DFT results

O (CN = 3) with Sn and La neighbors in a polar HfO2 host for Δμ(O) = −2 eV by VASP (PBEsol, Makov-Payne) (remark: Fermi level 2 eV below the conduction edge) => formation energy 0.966 eV